DFT results

At the transition-state theory on r2SCAN+rVV10 level, the reaction O-H* + Hf(NMe2)4 → O-Hf(NMe2)3* + HNMe2 (Hf(NMe2)4 = tetrakis(dimethylamido)hafnium) at a full inhibitor layer of methanesulfonic acid (bound by MeSO3H + OH* → CH3SO3* + H2O; 4.2 per nm²), less one molecule per cell, on non-crystalline HfO2 with 6.7 surface OH groups per square nanometer (1.19 nm² supercell, gas pressure 10 Pa) (remark: not checked against measurements; an unconfirmed saddle; one patch of a glass that a learned potential made; the reference layer relaxed to a lower form; the separated products may be too high; with estimated vibrations) shows a common logarithm of the net per-site reaction rate in s⁻¹ at 150 °C, competition from other reactions ignored of -2.6, a common logarithm of the net per-site reaction rate in s⁻¹ at 250 °C, competition from other reactions ignored of -3.5 and a common logarithm of the net per-site reaction rate in s⁻¹ at 350 °C, competition from other reactions ignored of -4.1.
At the transition-state theory on ωB97M-V//r2SCAN+rVV10 level, the reaction SiMe2Cl2 → SiMe2Cl* + Cl* (SiMe2Cl2 = dichlorodimethylsilane) on non-crystalline Al2O3 with 7.2 surface OH groups per square nanometer (1.11 nm² supercell, gas pressure 10 Pa) (remark: r2SCAN+rVV10 missed its lab check on sticking probabilities; a lower path may exist; a product has no bond to the surface, and might desorb; one patch of a glass that a learned potential made; the product can fall back, so it assumes a further step that takes 1 s; the slab has a lower form; with estimated vibrations) shows a common logarithm of the net per-site reaction rate in s⁻¹ at 150 °C, competition from other reactions ignored of -4.9, a common logarithm of the net per-site reaction rate in s⁻¹ at 250 °C, competition from other reactions ignored of -4.1, a common logarithm of the net per-site reaction rate in s⁻¹ at 350 °C, competition from other reactions ignored of -3.6 and a common logarithm of the net per-site reaction rate in s⁻¹ at 450 °C, competition from other reactions ignored of -4.0.
At the transition-state theory on optB88-vdW//r2SCAN+rVV10 level, the reaction O-H* + InCp → O-In* + CpH (InCp = (cyclopentadienyl)indium) at a full inhibitor layer of (dimethylamino)trimethylsilane (bound by SiMe3(NMe2) + H* → SiC3H9* + C2H7N; 2.8 per nm²), less one molecule per cell, on non-crystalline SiO2 with 4.1 surface OH groups per square nanometer (1.45 nm² supercell, gas pressure 10 Pa) (remark: not checked against measurements; one patch of a glass that a learned potential made; the slab has a lower form; with estimated vibrations) shows a common logarithm of the net per-site reaction rate in s⁻¹ at 150 °C, competition from other reactions ignored of 0.1, a common logarithm of the net per-site reaction rate in s⁻¹ at 250 °C, competition from other reactions ignored of 0.2 and a common logarithm of the net per-site reaction rate in s⁻¹ at 350 °C, competition from other reactions ignored of 0.3.
At the transition-state theory on ωB97M-V//r2SCAN+rVV10 level, the reaction O-H* + Hf(NMe2)4 → O-Hf(NMe2)3* + HNMe2 (Hf(NMe2)4 = tetrakis(dimethylamido)hafnium) at a full inhibitor layer of bis(dimethylamino)dimethylsilane (bound by SiMe2(NMe2)2 + H* → SiC4H12N* + C2H7N; 2.0 per nm²), less one molecule per cell, on β-Si3N4(0001) with 6.0 OH/nm² and 6.0 NH/nm² (1.50 nm² supercell, gas pressure 10 Pa) (remark: not checked against measurements; an unconfirmed saddle; the separated products may be too high; the slab has a lower form; with estimated vibrations) shows a common logarithm of the net per-site reaction rate in s⁻¹ at 150 °C, competition from other reactions ignored of 4.1, a common logarithm of the net per-site reaction rate in s⁻¹ at 250 °C, competition from other reactions ignored of 4.1 and a common logarithm of the net per-site reaction rate in s⁻¹ at 350 °C, competition from other reactions ignored of 4.0.
At the transition-state theory on rev-vdW-DF2//r2SCAN+rVV10 level, the reaction Ru(chd)(CO)3 → Ru(chd)(CO)2* + CO* (Ru(chd)(CO)3 = tricarbonyl(1,3-cyclohexadiene)ruthenium) at a full inhibitor layer of trimethoxy(propyl)silane (bound by Si(nPr)(OMe)3 → SiC6H15O3* + ½ H2; 1.9 per nm²) on Ru (0001), bare (1.57 nm² supercell, gas pressure 10 Pa) (remark: not checked against measurements; from a constrained structure, not a true saddle; the inhibitors move aside, over an unknown barrier; the rate leaves out the wait in a deeper state, so may be far too fast; the top may be a constrained point on the way into the layer; with estimated vibrations) shows a common logarithm of the net per-site reaction rate in s⁻¹ at 150 °C, competition from other reactions ignored of -14.7, a common logarithm of the net per-site reaction rate in s⁻¹ at 250 °C, competition from other reactions ignored of -12.3 and a common logarithm of the net per-site reaction rate in s⁻¹ at 350 °C, competition from other reactions ignored of -10.7.
According to transition-state theory on rev-vdW-DF2//r2SCAN+rVV10, the reaction RuCp2 → Ru(C5H5)* + C5H5* (RuCp2 = bis(cyclopentadienyl)ruthenium) on W (110), bare (1.13 nm² supercell, gas pressure 10 Pa) (remark: this method missed its lab check on sticking probabilities; a higher saddle may lie on the way; crowded by its periodic images; the adsorbed molecule has a nearly broken bond) has a common logarithm of the net per-site reaction rate in s⁻¹ at 150 °C, competition from other reactions ignored of 4.2, a common logarithm of the net per-site reaction rate in s⁻¹ at 250 °C, competition from other reactions ignored of 4.2, a common logarithm of the net per-site reaction rate in s⁻¹ at 350 °C, competition from other reactions ignored of 4.1 and a common logarithm of the net per-site reaction rate in s⁻¹ at 450 °C, competition from other reactions ignored of 4.1.
At the transition-state theory on r2SCAN+rVV10 level, the reaction Hf(NMe2)4 → Hf(NMe2)3* + NMe2* (Hf(NMe2)4 = tetrakis(dimethylamido)hafnium) at a full inhibitor layer of 1-octanethiol (bound by OctSH → C8H17S* + ½ H2; 6.1 per nm²), less one molecule per cell, on Cu (111), bare (1.48 nm² supercell, gas pressure 10 Pa) (remark: not checked against measurements; a surface atom is drawn up, over an unknown barrier; from a constrained structure, not a true saddle; the final products' energy is unknown; the inhibitors move aside, over an unknown barrier; with estimated vibrations) shows a common logarithm of the net per-site reaction rate in s⁻¹ at 150 °C, competition from other reactions ignored of -81.1, a common logarithm of the net per-site reaction rate in s⁻¹ at 250 °C, competition from other reactions ignored of -66.7 and a common logarithm of the net per-site reaction rate in s⁻¹ at 350 °C, competition from other reactions ignored of -56.8.
According to transition-state theory on rev-vdW-DF2//r2SCAN+rVV10, the reaction Ru(EtCp)(dmpd) → Ru(EtCp)* + dmpd* (Ru(EtCp)(dmpd) = (2,4-dimethylpentadienyl)(ethylcyclopentadienyl)ruthenium) at a full inhibitor layer of bis(dimethylamino)dimethylsilane (bound by SiMe2(NMe2)2 → SiC4H12N* + C2H6N*; 1.1 per nm²), less one molecule per cell, on clean (100)-oriented TiN surface (1.78 nm² supercell, gas pressure 10 Pa) (remark: not checked against measurements; from a constrained structure, not a true saddle; its electronic state is in doubt; with estimated vibrations) has a common logarithm of the net per-site reaction rate in s⁻¹ at 150 °C, competition from other reactions ignored of -19.8, a common logarithm of the net per-site reaction rate in s⁻¹ at 250 °C, competition from other reactions ignored of -16.3 and a common logarithm of the net per-site reaction rate in s⁻¹ at 350 °C, competition from other reactions ignored of -13.9.